- ZrTiAuIn (space group P4mm): r2SCAN real part of the dielectric constant at a wavelength of 633 nm 0.51, imaginary part of the dielectric constant at a wavelength of 633 nm 15
- LaPtSb (space group P6_3/mmc): r²SCAN+rVV10 real part of the dielectric constant at a wavelength of 633 nm 6.2, imaginary part of the dielectric constant at a wavelength of 633 nm 18
- Pt2RhAl (space group Fmmm): r2SCAN real part of the dielectric constant at a wavelength of 633 nm 1.5, imaginary part of the dielectric constant at a wavelength of 633 nm 28
- Sc2Zn5In (space group Cmcm): r2SCAN real part of the dielectric constant at a wavelength of 633 nm -6.7, imaginary part of the dielectric constant at a wavelength of 633 nm 15
- InGa5As4 (space group R3m): r²SCAN+rVV10 real part of the dielectric constant at a wavelength of 633 nm 12, imaginary part of the dielectric constant at a wavelength of 633 nm 6.4
- Zr4ZnC3 (space group P6_3/mmc): r2SCAN real part of the dielectric constant at a wavelength of 633 nm 3.8, imaginary part of the dielectric constant at a wavelength of 633 nm 9.8
- Ca2Sn3Bi3 (space group P-62m): r²SCAN+rVV10 real part of the dielectric constant at a wavelength of 633 nm 18, imaginary part of the dielectric constant at a wavelength of 633 nm 37
- LaCuAu4Ga2 (space group R-3m): r2SCAN real part of the dielectric constant at a wavelength of 633 nm -11, imaginary part of the dielectric constant at a wavelength of 633 nm 15
- BaAu2Bi2 (space group P21/m): r²SCAN+rVV10 real part of the dielectric constant at a wavelength of 633 nm 1.8, imaginary part of the dielectric constant at a wavelength of 633 nm 16
- TaNbW2B4 (space group Pmm2): r2SCAN real part of the dielectric constant at a wavelength of 633 nm -2.1, imaginary part of the dielectric constant at a wavelength of 633 nm 17
- TiCuZnSn (space group Pmmm): r2SCAN real part of the dielectric constant at a wavelength of 633 nm 7.8, imaginary part of the dielectric constant at a wavelength of 633 nm 19
- Ca8Al (space group I4/mmm): r2SCAN real part of the dielectric constant at a wavelength of 633 nm -10, imaginary part of the dielectric constant at a wavelength of 633 nm 6.6
- SrLaAgSi3 (space group Fmmm): r2SCAN real part of the dielectric constant at a wavelength of 633 nm 11, imaginary part of the dielectric constant at a wavelength of 633 nm 11
- Ba2Au3Zn (space group Fmmm): r2SCAN real part of the dielectric constant at a wavelength of 633 nm -3.1, imaginary part of the dielectric constant at a wavelength of 633 nm 15
- Hf4Ti3Nb (space group Pmm2): r2SCAN real part of the dielectric constant at a wavelength of 633 nm -2.5, imaginary part of the dielectric constant at a wavelength of 633 nm 29
- La8RuAl2 (space group C2/m): r2SCAN real part of the dielectric constant at a wavelength of 633 nm -3.9, imaginary part of the dielectric constant at a wavelength of 633 nm 25
- VRh4Pt4 (space group I4/mmm): r2SCAN real part of the dielectric constant at a wavelength of 633 nm -31, imaginary part of the dielectric constant at a wavelength of 633 nm 38
- CaIrGaSn (space group Amm2): r2SCAN real part of the dielectric constant at a wavelength of 633 nm -2.5, imaginary part of the dielectric constant at a wavelength of 633 nm 13
- Ca5Ag4Zn (space group P4/mmm): r2SCAN real part of the dielectric constant at a wavelength of 633 nm -8.7, imaginary part of the dielectric constant at a wavelength of 633 nm 7.5
- Mg3ZrCu8 (space group P3m1): r2SCAN real part of the dielectric constant at a wavelength of 633 nm -14, imaginary part of the dielectric constant at a wavelength of 633 nm 18
- Sr3Ni2Ge3 (space group Cmcm): r2SCAN real part of the dielectric constant at a wavelength of 633 nm -1.6, imaginary part of the dielectric constant at a wavelength of 633 nm 11
- Mg4Sb2N (space group I4/mmm): r2SCAN real part of the dielectric constant at a wavelength of 633 nm 4.9, imaginary part of the dielectric constant at a wavelength of 633 nm 2.8
- RhPt2Ga2 (space group P-3m1): r2SCAN real part of the dielectric constant at a wavelength of 633 nm -3.4, imaginary part of the dielectric constant at a wavelength of 633 nm 21
- BaPtIn2Sn (space group I4mm): r2SCAN real part of the dielectric constant at a wavelength of 633 nm -3.5, imaginary part of the dielectric constant at a wavelength of 633 nm 20